DFT results

According to DD-RSH-CAM, Ge2STeSe2 (Cm) has a theoretical band gap of 2.06 eV.

According to HSE06, monoclinic SnTi2Ca2O8 (C2/m, no. 12) has a mean distance from Ca to its 6 nearest neighbours of 2.372 Å.

According to r²SCAN, Ca2AuZn3 (R-3m) has a resistivity times mean free path, ρλ (along c) of 12.86 10⁻¹⁶ Ω m².

At the rev-vdW-DF2 level, PtPd (P-6m2) shows a density of states within about 0.2 eV of the Fermi level of 2.089 states/eV per atom, a mean Fermi velocity of 2.674 10⁵ m/s and an energy relative to the CuPt type structure of 49.83 meV/atom.